Simulation summary

Ag(100)|MgO|MgO|NiO at −0.4% strain; PBE; workfunction: 4.18 eV; E$_{order}$: 136 meV; in-plane stress of the film: -0.699 N/m; separation work: 0.402 J/m2